Simulation summary

crystal & symmetry & method & remark & result \\
\hline
Ta6WRu5 & Immm & r²SCAN & - & reflectance at 450 nm 58 %; reflectance at 550 nm 55 %; reflectance at 633 nm 53 %; reflectance at 650 nm 53 % \\
GdPtSbO6 & P312 & r²SCAN & - & mean Gd spin moment together with the spin it induces in its surroundings 7 μB \\
RbAgCu2Br4 & I222 & r²SCAN+rVV10 shifted to the HSE06 gap & - & long-wavelength index of refraction 1.90; high-frequency dielectric constant 3.60; index of refraction at 589 nm 1.95; birefringence in the long-wavelength limit 0.067; 589 nm birefringence 0.063; Abbe number 23 \\
Mn8Sn2B3 & Pmmn & r²SCAN & metallic, and in good metals electrons carry most of the heat & bulk/shear modulus ratio 1.40; longitudinal wave velocity 5.49 km/s; S-wave velocity VS 3.32 km/s; average speed of sound 3.67 km/s; Debye characteristic temperature 466 K; minimum lattice thermal conductivity 1.2 W/mK \\
C2H6TeI2 & C2/c & r²SCAN+rVV10 shifted to the HSE06 gap & - & theoretical absorption onset energy minus bandgap 0.12 eV; photon energy at which the direct absorption coefficient reaches 10 μm⁻¹ 2.41 eV; absorption coefficient at 589 nm from direct transitions 0.00 per μm; ideal solar cell efficiency η (thickness L = 0.5 μm, direct absorption) 15.4 % \\
Zr2Pd2Zn3 & C2/m & r²SCAN & - & interband part of Im ε(ω) at a photon energy of 0.5 eV 60; interband part of Im ε(ω) at a photon energy of 0.75 eV 52; interband part of Im ε(ω) at a photon energy of 1 eV 40; interband part of Im ε(ω) at a photon energy of 1.25 eV 33; interband part of Im ε(ω) at a photon energy of 1.5 eV 27; interband part of Im ε(ω) at a photon energy of 2 eV 17 \\
Cr3S4 & Fd-3m & r²SCAN + SOC & - & spin magnetization μ₀M 0.92 T \\
YFe4Si & Cmmm & r²SCAN & - & compression modulus 128 GPa \\
Na5NbS4Cl2 & Amm2 & r²SCAN+rVV10 & - & effective mass of electrons 1.60 m0 \\
Cs4CdSb2 & R-3m & r²SCAN+rVV10 & - & 5p orbital population per Cs atom (occupied states) 6.0; DOS-weighted average of E − E_VBM over occupied Cs 5p states -9.56 eV; 4d orbital population per Cd atom (occupied states) 10; DOS-weighted average of E − E_VBM over occupied Cd 4d states -8.68 eV; 5s orbital population per Sb atom (occupied states) 1.8; DOS-weighted average of E − E_VBM over occupied Sb 5s states -7.73 eV \\
Sc5Co2AgIn2 & P4/mbm & r²SCAN & metallic, and in good metals electrons carry most of the heat & bulk/shear modulus ratio 2.48; longitudinal wave velocity 4.69 km/s; S-wave velocity VS 2.40 km/s; average speed of sound 2.69 km/s; Debye characteristic temperature 297 K; minimum lattice thermal conductivity 0.73 W/mK \\
ZrIrGe & Pnma & r²SCAN & - & compression modulus 200 GPa \\
CaPdGe3 & P2/m & r²SCAN & - & perceptual lightness L* 75; CIELAB a* (+ red, − green) 0.00; b* (CIELAB color) -1; CIELAB chroma 1 \\
FrTl(SeO4)2 & R-3 & r²SCAN & - & VB1–VB2 splitting 0.00 eV \\
La2Si2I & Imma & r²SCAN+rVV10 & - & reflectance at 450 nm 32 %; reflectance at 550 nm 39 %; reflectance at 633 nm 46 %; reflectance at 650 nm 47 % \\
AsTe2 & C2/m & r²SCAN+rVV10 & - & V/N 29.4 A^3/atom \\